Calculated properties

r2SCAN meta-GGA gives TaInN (Ima2, orthorhombic) a formation energy per atom of -0.82 eV/atom.
r²SCAN+rVV10 gives MoNbZrS5 (Cm, monoclinic) a formation energy per atom of -1.38 eV/atom.
r²SCAN+rVV10 predicts that Cr4SeS5 (P1, triclinic) has a formation energy per atom of -1.02 eV/atom.
Experiment gives SiO2 (low quartz (α-quartz), P3121) a formation enthalpy of -910.9 kJ/mol (298 K). r²SCAN0 predicts that SiO2 (Ia-3d, cubic) has a formation energy per atom of -3.08 eV/atom.